With HSEsol, we obtain for a fluorine dopant on a nitrogen site paired with a lithium dopant on a gallium site (F_N–Li_Ga) in wurtzite GaN (in its lowest form at each charge) (remark: not checked against measurements) a lowest principal value of the elastic dipole tensor for q = +1, EF = E_VBM (positive = expansive) of 2.5 eV, a middle eigenvalue of the elastic dipole tensor, charge state +1, EF at the valence band maximum (positive for lattice expansion) of 9.1 eV and a P1 in the +1 charge state for EF = Ev (elastic dipole principal values ordered P1 ≥ P2 ≥ P3, positive for dilatation of the crystal) of 10.0 eV. Calculations on a hafnium dopant on a zirconium site (Hf_Zr) in monoclinic ZrO2 (#14) (in its lowest form at each charge) with DFT-HSE06 (remark: not checked against measurements) yield an algebraically smallest eigenvalue of Pij, the elastic dipole tensor, in the 0 charge state (positive if the crystal expands) of -0.8 eV, an intermediate eigenvalue of the elastic dipole tensor in charge state 0 (positive for lattice expansion) of -0.5 eV and a largest eigenvalue of the defect force-dipole tensor at charge 0 (positive when the defect expands the lattice) of -0.2 eV. With DD-r²SCAN, we obtain for C on Si's site next to O on C's site in 4H-SiC (P63mc) (in its lowest form at each charge) (remark: not checked against measurements) an algebraically smallest eigenvalue of Pij, the elastic dipole tensor, in the 0 charge state (positive if the crystal expands) of -20.2 eV, an intermediate eigenvalue of the elastic dipole tensor in charge state 0 (positive for lattice expansion) of -19.0 eV and a largest eigenvalue of the defect force-dipole tensor at charge 0 (positive when the defect expands the lattice) of 5.1 eV. Calculations on a silicon dopant on a gallium site paired with the oxygen self-interstitial (Si_Ga–O_i) in monoclinic ZnGaInO4 (#10) (with its cations ordered, in its lowest form at each charge) with DD-r²SCAN (remark: the pair may not be bound; the supercell may bias an open shell's anisotropy; not checked against measurements) yield a lowest principal value of the elastic dipole tensor for q = +2, EF = E_VBM (positive = expansive) of -0.4 eV, a middle eigenvalue of the elastic dipole tensor, charge state +2, EF at the valence band maximum (positive for lattice expansion) of 6.1 eV and a P1 in the +2 charge state for EF = Ev (elastic dipole principal values ordered P1 ≥ P2 ≥ P3, positive for dilatation of the crystal) of 22.6 eV. With DFT-r2SCAN, we obtain for the iron interstitial (Fe_i) in β-Si3N4 (#176) (in the lowest form on its migration path) (remark: the supercell may bias an open shell's anisotropy; not checked against measurements) a lowest principal value of the elastic dipole tensor for q = +1, EF = E_VBM (positive = expansive) of 2.3 eV, a middle eigenvalue of the elastic dipole tensor, charge state +1, EF at the valence band maximum (positive for lattice expansion) of 2.3 eV and a P1 in the +1 charge state for EF = Ev (elastic dipole principal values ordered P1 ≥ P2 ≥ P3, positive for dilatation of the crystal) of 4.1 eV. Calculations on a vanadium dopant on a hafnium site in monoclinic HfO2 (in its lowest form at each charge) with DFT-r2SCAN (remark: the supercell may bias an open shell's anisotropy; not checked against measurements) yield a lowest principal value of the elastic dipole tensor for q = -1, EF = E_VBM (positive = expansive) of -6.9 eV, a middle eigenvalue of the elastic dipole tensor, charge state -1, EF at the valence band maximum (positive for lattice expansion) of -4.9 eV and a P1 in the -1 charge state for EF = Ev (elastic dipole principal values ordered P1 ≥ P2 ≥ P3, positive for dilatation of the crystal) of -0.3 eV. With DFT-PBEsol, we obtain for the palladium interstitial (Pd_i) in monoclinic ZrHfO4 (#7) (an ordered alloy, in the lowest form on its migration path) (remark: a rival form or path lies close; not checked against measurements) an algebraically smallest eigenvalue of Pij, the elastic dipole tensor, in the 0 charge state (positive if the crystal expands) of 10.4 eV, an intermediate eigenvalue of the elastic dipole tensor in charge state 0 (positive for lattice expansion) of 19.2 eV and a largest eigenvalue of the defect force-dipole tensor at charge 0 (positive when the defect expands the lattice) of 27.8 eV. With DD-r²SCAN, we obtain for a bismuth dopant on a silicon site (Bi_Si) in quartz (SiO2) (#154) (in its lowest form at each charge) (remark: the supercell may bias an open shell's anisotropy; not checked against measurements) an algebraically smallest eigenvalue of Pij, the elastic dipole tensor, in the 0 charge state (positive if the crystal expands) of -1.3 eV, an intermediate eigenvalue of the elastic dipole tensor in charge state 0 (positive for lattice expansion) of 6.1 eV and a largest eigenvalue of the defect force-dipole tensor at charge 0 (positive when the defect expands the lattice) of 9.5 eV.